Computed values

With HSE06+BSE, we obtain for HfBaP2O8 [No. 12] (uniaxially strained by +1.5% along [001], zero transverse strain) a lowest direct exciton binding energy of 1.366 eV, a lowest optically allowed excitonic transition energy of 5.650 eV and a n(589 nm) with excitonic effects of 1.772.